{"formula": "amorphous HfO₂ after Br-for-OH substitution at 3.3 nm⁻², from an initial OH coverage of 6.7 nm⁻²", "case": "1.20 nm² surface cell", "xc": "r2SCAN+rVV10", "remark": "a rebuilt layer, which a real surface needn't reach; from a provisional projection; one patch of a glass that a learned potential made", "mean ICOHP per Br–Hf bond, added Br with 1 Hf neighbours [eV]": -3.57, "average covalent bond order ICOBI between Br and Hf for newly added Br bonded to 1 Hf": 0.64}